{"formula": "tetragonal NdPd₂Ge₂", "sg": "I4/mmm, tetragonal", "xc": "r2SCAN", "N(E) within ~0.2 eV of EF [states/eV per atom]": 0.831, "spin polarization around the Fermi energy [%]": 29.93, "largest single-site spin moment (m_max) [μB]": 3.222}
{"formula": "cubic LaFe₇O₁₂", "sg": "Im3̄, cubic", "xc": "PBEsol", "cell volume per atom [A^3/atom]": 9}
{"formula": "Co5GaC2", "sg": "Immm", "xc": "HSE06", "magnetization M [μB per atom]": 0.2}
{"formula": "Cr2RhPt", "sg": "Cmmm", "xc": "PBEsol", "remark": "not the ground state; doubtful", "incompressibility [GPa]": 292}
{"formula": "cubic Rb₂MnFeC₆N₆", "sg": "Fm3̄m, cubic", "xc": "r2SCAN", "elastic stiffness coefficient c11 [GPa]": 109.9, "elastic stiffness coefficient c12 [GPa]": 26.97, "elastic stiffness coefficient c44 [GPa]": -6.22, "largest single-site spin moment (m_max) [μB]": 4.372}
{"formula": "ScB4N5", "sg": "I-4", "xc": "MS-PBEl", "remark": "doubtful", "average electron effective mass [m₀]": 1.79}
{"formula": "trigonal In₅AlAs₄Sb₂", "sg": "P3m1, trigonal", "xc": "SG4", "cell volume per atom [A^3/atom]": 29}
{"formula": "monoclinic Lu₃ZrRu₄", "sg": "C2/m, monoclinic", "xc": "HSE06", "N(E) within ~0.4 eV of EF [states/eV per atom]": 0.452}
{"formula": "tetragonal Ge₃ZrO₈", "sg": "P4̄2m, tetragonal", "case": "fixed Hf₃ZrO₈ cell", "xc": "M06-SX", "theoretical band gap [eV]": 1.8}
{"formula": "trigonal Sn₇Ge₄Si", "sg": "P3m1, trigonal", "xc": "PBEsol", "N(E) within ~0.4 eV of EF [states/eV per atom]": 0.131}
{"formula": "monoclinic Pt₃Ni₅Ge₃Si₅", "sg": "Cm, monoclinic", "xc": "PET-OMat-S (machine-learned potential)", "formation energy per atom [eV/atom]": -0.5}
{"formula": "rhombohedral Ga₇N₂P₃As₂", "sg": "R3m, rhombohedral", "xc": "PBEsol", "formation energy per atom [eV/atom]": -0.2}
{"formula": "monoclinic VNiSi₃", "sg": "P2/m, monoclinic", "xc": "r2SCAN", "remark": "doubtful", "cell volume per atom [A^3/atom]": 14}
{"formula": "tetragonal MoCo₂Cu", "sg": "I4/mmm, tetragonal", "xc": "r2SCAN", "N(E) within ~0.2 eV of EF [states/eV per atom]": 0.574, "average Fermi velocity [10⁵ m/s]": 3.821}
{"formula": "rhombohedral TcCuF₆", "sg": "R3̄, rhombohedral", "case": "+0.75% equibiaxial strain in (0001)", "xc": "r2SCAN", "out-of-plane strain ε⊥ for the (0001) orientation [%]": -0.584}
{"formula": "TaSi3C4", "sg": "Amm2", "case": "at 12 GPa", "xc": "TM", "N(E) within ~0.2 eV of EF [states/eV per atom]": 0.260}
{"formula": "orthorhombic Sn₃HfO₈", "sg": "C222, orthorhombic", "xc": "PBEsol", "average electron effective mass [m₀]": 0.32}
{"formula": "MnS2", "sg": "Fd-3m", "xc": "PBEsol+DMFT", "maximum long-time d-shell magnetic moment in the paramagnetic phase [μB]": 2.967, "highest instantaneous on-site magnetic moment of the d electrons [μB]": 3.229}
{"formula": "Co4ZnSi3", "sg": "R3", "xc": "SevenNet-l3i5 (machine-learned potential)", "cell volume per atom [A^3/atom]": 11}
{"formula": "orthorhombic Sc₅BiSe₄", "sg": "Immm, orthorhombic", "xc": "SevenNet-0 (machine-learned potential)", "modulus of rigidity (Hill average) [GPa]": 21.94, "VRH Young's modulus [GPa]": 59.98, "Poisson's ratio (Voigt–Reuss–Hill average)": 0.367, "speed of sound (longitudinal, polycrystalline) [km s⁻¹]": 4.306, "transverse sound velocity vt of the polycrystalline aggregate [km s⁻¹]": 1.975, "ΘD (elastic) [K]": 236.0}
{"formula": "orthorhombic CaLu₃Se₄", "sg": "Cmmm, orthorhombic", "xc": "PBEsol", "incompressibility [GPa]": 82}
{"formula": "monoclinic Zr₄PSe₅", "sg": "C2/m, monoclinic", "case": "(001) biaxial strain, ε∥ = +2.4%, ε⊥ = 0", "xc": "r2SCAN", "remark": "doubtful", "N(E) within ~0.2 eV of EF [states/eV per atom]": 0.365}
{"formula": "hexagonal AuNiSn", "sg": "P6̄2m, hexagonal", "xc": "MACE-MPA-0 (machine-learned potential)", "modulus of rigidity (Hill average) [GPa]": 7.36, "VRH Young's modulus [GPa]": 21.59, "elastic stiffness coefficient c11 [GPa]": 141.7, "elastic stiffness coefficient c12 [GPa]": 131.0, "elastic stiffness coefficient c13 [GPa]": 97.11, "elastic stiffness coefficient c33 [GPa]": 106.2}
{"formula": "trigonal Hf₂WV₂Se₁₀", "sg": "P3̄m1, trigonal", "xc": "rVV10", "modulus of rigidity (Hill average) [GPa]": 22.52, "VRH Young's modulus [GPa]": 56.52, "elastic stiffness coefficient c11 [GPa]": 99.62, "elastic stiffness coefficient c12 [GPa]": 26.71, "elastic stiffness coefficient c13 [GPa]": 19.36, "elastic stiffness coefficient c33 [GPa]": 44.14}